{"compound": "In3P2O8", "space_group": "I-43d", "system": "neutral O vacancy (VO), Wyckoff position 48e at (0.04, 0.38, 0.13), O-rich limit", "method": "r²SCAN", "E_f [eV]": 4.2}
{"compound": "VPbSbO6", "space_group": "P312", "method": "r²SCAN", "V/N [Å3/atom]": 14}
{"compound": "Ge(TeO3)2", "space_group": "P21/c", "system": "Ge on Te's site", "method": "r2SCAN with HSE06 band edges", "remark": "further charges may be stable", "ε(0/-) − E_v [eV]": 3.02, "E_c − ε(0/-) [eV]": 2.36, "ε(-/2-) − E_v [eV]": 3.99, "E_c − ε(-/2-) [eV]": 1.39}
{"compound": "MoNaSbO5", "space_group": "P21/c", "system": "(100) surface, terminated by O over Na, from the bulk band edges", "method": "r²SCAN", "CBM depth below vacuum [eV]": 3.4}
{"compound": "BeAg2SiS4", "space_group": "I-4", "system": "(110) surface, terminated by a half layer of AgBe over S", "method": "r²SCAN", "mean tensile surface stress (τ_11 + τ_22)/2 [N/m]": -0.1}
{"compound": "GeSiS3", "space_group": "P21/c", "system": "S self-interstitial (S(i))", "method": "r2SCAN+rVV10 with HSE06 band edges", "remark": "further charges may be stable", "ε(2+/0) − E_v [eV]": 0.56, "E_c − ε(2+/0) [eV]": 2.34, "ε(0/2-) − E_v [eV]": 1.24, "E_c − ε(0/2-) [eV]": 1.66}
{"compound": "ordered Hf0.5Zr0.5O2", "space_group": "Pc", "system": "Sc-W pair (ScHf–WHf), compositionally ordered alloy", "method": "PBE0", "remark": "some electrons of Sc_Hf–W_Hf(-4) may be the host's own", "metastable ε(3-/4-) − E_v [eV]": 5.50}
{"compound": "SnCd2GeP4", "space_group": "I-4", "system": "(110) surface, terminated by CdGeP2 over P, from the bulk band edges", "method": "HSE", "E_vac − E_VBM [eV]": 5.7}
{"compound": "magnesium mercury cadmium telluride MgHg2Cd2Te5", "space_group": "I-4m2", "system": "(100) surface, terminated by MgHg2Cd2Te5 over MgHg2Cd2Te5, from the bulk band edges", "method": "r2SCAN+rVV10", "CBM depth below vacuum [eV]": 4.7}
{"compound": "CsNa2BO3", "space_group": "Pmmn", "system": "(110) surface, ending in half a plane of Cs over Na", "method": "r²SCAN", "mean tensile surface stress (τ_11 + τ_22)/2 [N/m]": 0.8}
{"compound": "sodium gold antimonide Na2AuSb", "space_group": "Cmcm", "system": "Au self-interstitial (Au(i))", "method": "HSE", "ε(+/0) − E_v [eV]": 0.67, "E_c − ε(+/0) [eV]": 0.00}
{"compound": "barium titanium sulfide Ba3TiS5", "space_group": "I4/mcm", "system": "Ti vacancy (VTi)", "method": "HSE", "ε(2+/0) − E_v [eV]": 0.79, "E_c − ε(2+/0) [eV]": 1.42, "ε(0/2-) − E_v [eV]": 1.37, "E_c − ε(0/2-) [eV]": 0.84, "ε(2-/4-) − E_v [eV]": 1.76, "E_c − ε(2-/4-) [eV]": 0.45}
{"compound": "L12 Pd3Fe", "space_group": "Pm-3m", "system": "(110) surface, terminated by a half layer of FePd over 2 Pd", "method": "r²SCAN", "work function [eV]": 4.6}
{"compound": "La5O2NS4", "space_group": "C2/m", "system": "(010) surface, terminated by La5O2NS4 over La5O2NS4", "method": "r²SCAN", "mean tensile surface stress (τ_11 + τ_22)/2 [N/m]": 0.8}
{"compound": "scandium sulfide Sc3S2", "space_group": "R-3m", "system": "(01-12) surface, terminated by Sc over S, Sc and S", "method": "r²SCAN", "specific surface energy [J/m2]": 1.1}
{"compound": "Y2VO4(PO4)", "space_group": "I-4m2", "system": "(100) surface, ending in O over O and Y2VO4P, from the bulk band edges", "method": "r²SCAN", "CBM depth below vacuum [eV]": 4.4}
{"compound": "CsNaTe", "space_group": "P4/nmm", "system": "Cs on Na's site, in the growth that favours it most", "method": "r2SCAN+rVV10 with HSE06 band edges", "formation energy E_f of the defect with charge +1 for a Fermi level at the top of the valence band [eV]": 0.66, "formation energy E_f of the defect with charge 0 for a Fermi level at the top of the valence band [eV]": 0.84}
{"compound": "boron nitride", "space_group": "P63/mmc", "system": "diffusion of interstitial Co, hexagonal, charge state +1, unpaired electrons: 2", "method": "r²SCAN", "migration barrier within the (0 0 1) plane [eV]": 0.76}
{"compound": "cesium sodium erbium chloride Cs2NaErCl6", "space_group": "Fm-3m", "system": "Cs vacancy (VCs)", "method": "r2SCAN+rVV10 with HSE06 band edges", "remark": "further charges may be stable", "number of unpaired electrons in the 0 charge state": 1, "number of unpaired electrons in the -1 charge state": 0.00}
{"compound": "scandium monogermanide", "space_group": "Cmcm", "system": "arsenic dissolved at low concentration", "method": "r²SCAN", "remark": "it replaces Ge; with a chemical potential of -0.61 eV for the replaced atom", "solution enthalpy referenced to the pure solute element [eV]": -1.13}
{"compound": "Cs4Zn3F10", "space_group": "Cmce", "system": "(001) surface, ending in half a plane of F over Zn, from the bulk band edges", "method": "r²SCAN", "CBM depth below vacuum [eV]": 1.8}
{"compound": "N2H7VO5P", "space_group": "P21", "system": "(10-1) surface, terminated by HO over N, from the bulk band edges", "method": "r2SCAN+U+rVV10", "CBM depth below vacuum [eV]": 3.0}
{"compound": "SrRuO3", "space_group": "C2/m", "system": "(100) surface, ending in O over Sr, from the bulk band edges", "method": "r²SCAN", "CBM depth below vacuum [eV]": 3.2}
{"compound": "CaGe2O5", "space_group": "Pbam", "system": "F on O's site, site 4f at 0 0.5 0.29", "method": "r2SCAN with HSE06 band edges", "remark": "further charges may be stable", "number of unpaired electrons in the +1 charge state": 0.00, "number of unpaired electrons in the 0 charge state": 1}